First-principles data

ordered Ge0.3Si0.7 in Cm (+4.5% shear deformation between [001] and [010]) was studied in r²SCAN, where its energy relative to the unstrained cell equals 7.825 meV/atom and its shear stress equals 2.670 GPa. Within PBEsol, AuIn2Sn2Sb in R3m (+2.4% equibiaxial strain in (0001)) (remark: doubtful) is found to have an energy relative to the unstrained cell of 4.600 meV/atom. Within PET-OMAD-S (machine-learned potential), Mg4SnGeSi2N8 in P1 ([100] axis strained uniaxially by +1.5%) is found to have an energy relative to the unstrained cell of 1.660 meV/atom and a uniaxial stress, positive in tension of 3.107 GPa. LiFe2ZnAs2 in P4mm (+2% uniaxial strain along [001], other dimensions held) was studied in MACE-MPA-0 (machine-learned potential), where its energy relative to the unstrained cell equals 2.627 meV/atom and its uniaxial stress, positive in tension equals 2.812 GPa. Pt2AgCu5 in Cmmm (+1.5% biaxial strain in the (010) plane, other dimensions held) was studied in SevenNet-l3i5 (machine-learned potential), where its energy relative to the unstrained cell equals 6.360 meV/atom and its mean in-plane stress, positive in tension equals 4.785 GPa. ordered Si0.375Ge0.625 in Pm (+1% equibiaxial strain in (010)) was studied in GFN1-xTB (tight binding), where its energy relative to the unstrained cell equals 2.027 meV/atom and its mean in-plane stress, positive in tension equals 1.367 GPa. Pd6Ge2Si in P-6 (+0.75% shear strain between [0001] and [11-20]) was studied in PET-OMAD-S (machine-learned potential), where its energy relative to the unstrained cell equals 0.181 meV/atom and its shear stress equals 0.545 GPa. zinc-blende GaP (+0.8% equibiaxial strain in (001)) was studied in MACE-MPA-0 (machine-learned potential), where its energy relative to the unstrained cell equals 0.998 meV/atom and its mean in-plane stress, positive in tension equals 0.953 GPa. YSc2In3N6 in P3m1 (+2% biaxial strain in the (0001) plane, other dimensions held) was studied in PBEsol (remark: doubtful), where its energy relative to the unstrained cell equals 13.59 meV/atom. Within MACE-MPA-0 (machine-learned potential), Cu2SiO4 in I41/amd ([001] axis strained uniaxially by -1.5%) (remark: doubtful: it relaxed to a cell whose proportions differ from the given one's by over 8%) is found to have an energy relative to the unstrained cell of 0.251 meV/atom and a uniaxial stress, positive in tension of -0.476 GPa. ReMoO6 in P4/mmm (under biaxial strain of +2.4% in the (001) plane, other dimensions fixed) was studied in PET-OMat-S (machine-learned potential), where its energy relative to the unstrained cell equals 27.67 meV/atom and its mean in-plane stress, positive in tension equals 12.47 GPa. ordered Sb2S1.5Te1.5 in C2/m (-1% equibiaxial strain in (001)) was studied in PET-OMat-S+D3(BJ) (machine-learned potential), where its energy relative to the unstrained cell equals 0.925 meV/atom and its mean in-plane stress, positive in tension equals -0.549 GPa.